PBEsol run on melilite-type Sr₂CoGe₂O₇, neutral vacant O site (next to 1 Co and 1 Ge), 48-atom cell finished: net spin moment of the cell = 12 μB, largest spin moment on one atom = 2.421 μB
r2SCAN run on CsCaSbCl6 (P312), neutral Cl vacancy, 27-atom cell finished: net spin moment of the cell = 1 μB, largest spin moment on one atom = 0.399 μB
LDA run on In2 Mn1 S6 Zr2 (C2/m), neutral Cu interstitial defect, 33-atom cell (remark: not the ground state) finished: net spin moment of the cell = 14 μB, largest spin moment on one atom = 4.148 μB
PBEsol+SOC run on Tl2InTiCl6 (R-3), Mn substituting for Ti, 1 in 4 finished: net spin moment of the cell = 6.997 μB, largest spin moment on one atom = 4.383 μB, largest orbital moment on one atom, in size = 0.034 μB
PBEsol run on Cr1 Na2 O4 Sc1 (P2/m), Sn at the Cr position, 1 in 4 finished: net spin moment of the cell = 8 μB, largest spin moment on one atom = 2.516 μB
r2SCAN run on B1 Mg3 N3 (P4/mmm), Re at the Mg position (4-fold site), 1 in 24 (remark: doubtful: the moment doesn't fit the electron count, so bands are partly filled on this k-mesh) finished: net spin moment of the cell = 2.778 μB, largest spin moment on one atom = 1.440 μB
r2SCAN run on H4 Pd1 Rb2 (I4/mmm), Ba at the Rb position, 1 in 8 (remark: doubtful) finished: net spin moment of the cell = 0.114 μB, largest spin moment on one atom = 0.006 μB
PBEsol run on Al4 C1 O4 (Cmc2₁), Te at the Al position (site 3 of 3), 1 in 24 finished: net spin moment of the cell = 1 μB, largest spin moment on one atom = 0.168 μB
r2SCAN+D3(BJ)-ATM run on Ge2 Hf1 O8 Ti1 (Imm2), neutral H interstitial defect, 24-atom cell (remark: doubtful) finished: net spin moment of the cell = 0.286 μB, largest spin moment on one atom = 0.441 μB
r2SCAN run on As1 Cl1 Nb1 O5 Rb1 (P4/nmm), neutral vacant O site (1-fold site), 36-atom cell finished: net spin moment of the cell = 2 μB
rVV10 run on Ga8 S2 Se3 Te3 (Cm), neutral vacant Ga site (site 5 of 8), 32-atom cell (remark: doubtful) finished: net spin moment of the cell = 0.172 μB, largest spin moment on one atom = 0.030 μB
N12 run on Cd1 Hg2 Se1 Te2 (I4̄m2), Sb at the Te position, 1 in 10 (remark: doubtful) finished: net spin moment of the cell = 0.378 μB, largest spin moment on one atom = 0.037 μB